SnZrV2H2 (Pmm2)
functional: PET-OMat-S (machine-learned potential)
remark: doubtful
incompressibility: 131 GPa

Al2GaNSb2 (Imm2)
functional: PET-OMAD-S (machine-learned potential)
incompressibility: 69 GPa